Simulation summary

Quantum ESPRESSO (B86bPBE-XDM) run on CH2FCl as modeled finished: lattice energy = 33.7 kJ/mol, molar volume = 40.6 cm³/mol, density = 1.69 g/cm³
r²SCAN-D4 run on CHI3 as modeled finished: lattice energy = 75.4 kJ/mol, molar volume = 89.7 cm³/mol
Quantum ESPRESSO (B86bPBE-XDM) run on CH2BrI as modeled finished: lattice energy = 57.2 kJ/mol, molar volume = 59.2 cm³/mol, density = 3.73 g/cm³
Our DFT code (rVV10) run on CBr2(CN)2 as modeled finished: lattice energy = 85.1 kJ/mol, molar volume = 85.0 cm³/mol
Our DFT code (PBE-D3) run on SiH3F as modeled finished: lattice energy = 31.3 kJ/mol, molar volume = 38.3 cm³/mol, density = 1.31 g/cm³
r²SCAN-D4 run on SnHBr(CH3)2 as modeled finished: lattice energy = 70.6 kJ/mol, molar volume = 82.1 cm³/mol
Quantum ESPRESSO (B86bPBE-XDM) run on SnHBr2(CH3) as modeled finished: lattice energy = 73.1 kJ/mol, molar volume = 86.8 cm³/mol
Our DFT code (PBE-D3) run on CBr4 as modeled finished: lattice energy = 64.5 kJ/mol, molar volume = 89.9 cm³/mol
Quantum ESPRESSO (B86bPBE-XDM) run on CF2Br2 finished: lattice energy = 32.1 kJ/mol
VASP (PBE-MBD) run on CHBr(CH3)2 finished: lattice energy = 46.1 kJ/mol, molar volume = 70.4 cm³/mol
Quantum ESPRESSO (B86bPBE-XDM) run on SnH2I(CH3) as modeled finished: lattice energy = 68.8 kJ/mol, molar volume = 75.3 cm³/mol, density = 3.49 g/cm³
Our DFT code (PBE-D3) run on SiH2ClI as modeled finished: lattice energy = 56.0 kJ/mol, molar volume = 67.6 cm³/mol, density = 2.85 g/cm³
VASP (PBE-MBD) run on GeF2BrI as modeled finished: lattice energy = 46.4 kJ/mol
Our DFT code (rVV10) run on CBrI(CN)2 as modeled finished: lattice energy = 93.7 kJ/mol, molar volume = 94.8 cm³/mol
VASP (PBE-MBD) run on CH2(CN)2 as modeled finished: lattice energy = 74.7 kJ/mol, molar volume = 53.5 cm³/mol, density = 1.23 g/cm³
Quantum ESPRESSO (B86bPBE-XDM) run on SiF2I(CH3) as modeled finished: lattice energy = 45.4 kJ/mol, molar volume = 79.8 cm³/mol, density = 2.61 g/cm³
VASP (PBE-MBD) run on CClI(CH3)(CN) as modeled finished: lattice energy = 60.0 kJ/mol, molar volume = 92.8 cm³/mol
Our DFT code (PBE-D3) run on SiF2BrI as modeled finished: lattice energy = 48.2 kJ/mol, molar volume = 82.9 cm³/mol, density = 3.29 g/cm³
VASP (PBE-MBD) run on SiHCl(CN)2 as modeled finished: lattice energy = 83.6 kJ/mol, molar volume = 78.0 cm³/mol
Quantum ESPRESSO (B86bPBE-XDM) run on SiH2I2 as modeled finished: lattice energy = 65.9 kJ/mol, molar volume = 73.2 cm³/mol, density = 3.88 g/cm³